Simulation summary

Q: What does HSE03 give for a slab model of the (100) surface of W2Pt4Ni3 (about 8 Å thick (on the ordered crystal's own axes), with Pd for the outermost Ni)?
A: The theoretical band gap is 0.00 eV.

Q: What does r2SCAN+rVV10 give for the (10-10) surface plane of CoIn6Bi2 (P-62m, hexagonal) (20.7 Å film)?
A: The theoretical band gap is 0.00 eV.

Task: estimate the r2SCAN+SOC result for MoAl (Fd-3m, cubic).
Answer: theoretical band gap 0.00 eV

Task: estimate the mBEEF result for a slab model of the (100) surface of SrPdAl3 (about 13 Å thick, with Sn for the outermost Al).
Answer: theoretical band gap 0.00 eV

Q: What does HSEsol give for a slab model of the (110) surface of CdSnSb2 (about 14 Å thick, with As for the outermost Sb)?
A: The theoretical band gap is 0.65 eV.

Q: What does rMS-RPBEl give for La2Pd6Ga (C2/m)?
A: The theoretical band gap is 0.00 eV.

Q: What does PBEsol+DMFT give for the (110) surface plane of Mn2Fe2PdNi3 (P4/mmm, tetragonal) (3.7 Å film)?
A: The theoretical band gap is 0.00 eV.

Task: estimate the hybrid DFT (HSE06) result for the (100) surface plane of YNbSi (P4/nmm, tetragonal) (9.9 Å film).
Answer: theoretical band gap 0.00 eV

Q: What does DFT (PBEsol) give for the (100) surface plane of Pd2ZnIn2 (P4/mbm, tetragonal) (6.9 Å film)?
A: The theoretical band gap is 0.00 eV.

Q: What does hybrid DFT (HSE06) give for a slab model of the (11-20) surface of LaFe2Si (about 8 Å thick (on the ordered crystal's own axes), with Mn for the outermost Fe)?
A: The theoretical band gap is 0.00 eV.

Q: What does TM give for the (10-10) surface of In2PSb (P-3m1) (6.9 Å film)?
A: The theoretical band gap is 0.00 eV.

Q: What does DFT (LDA) give for Hg2CuTi-type Mn2CoGe?
A: The theoretical band gap is 0.00 eV.

Task: estimate the hybrid DFT (HSE06) result for the (100) surface of Zr4NiCu (I422) (9.8 Å film).
Answer: theoretical band gap 0.00 eV

Q: What does DFT (LDA) give for the (11-20) surface plane of Ti4InGeN2 (P-6m2, hexagonal) (7.6 Å film)?
A: The theoretical band gap is 0.00 eV.

Task: estimate the PBEsol+DMFT result for the (100) surface plane of MgNiSi (P4/nmm, tetragonal) (3.8 Å film).
Answer: theoretical band gap 0.00 eV

Q: What does OFR2 give for TaPt4 (I4/m, tetragonal)?
A: The theoretical band gap is 0.00 eV.